First-principles data

Task: estimate the r²SCAN result for Ba3Si4 (P42/mnm).
Answer: mean Bader charge on barium atoms 1.23 e and mean Bader charge on silicon atoms -0.92 e

Q: What does r²SCAN give for TlEuMo2O8 (Pbcn)?
A: The mean Bader charge on thallium atoms is 0.88 e, the mean Bader charge on europium atoms is 2.22 e, the mean Bader charge on molybdenum atoms is 2.74 e and the mean Bader charge on oxygen atoms is -1.07 e.

Q: What does r²SCAN give for Sc2Rh4Pt2B (I4/mmm)?
A: The mean Bader charge on scandium atoms is 1.68 e, the mean Bader charge on rhodium atoms is -0.46 e, the mean Bader charge on platinum atoms is -0.89 e and the mean Bader charge on boron atoms is 0.28 e.

Task: estimate the r²SCAN result for Y2CrN3 (Immm).
Answer: mean Bader charge on yttrium atoms 1.99 e, mean Bader charge on chromium atoms 1.25 e and mean Bader charge on nitrogen atoms -1.74 e